Calculated properties

compound & system & functional & remark & minimum energy thermochemically required for the reaction at 0 K [eV] \\
\hline
e⁻ + PtF(acetylacetonate) → PtF⁺ + acetylacetonate + 2 e⁻ in the gas phase & acac: acetylacetonato & B2GP-PLYP-D3(BJ)//ωB97X-D3(BJ) & not checked against measurements; includes a large, rough spin-orbit shift; a ground state's spin is unsure & 13.89 \\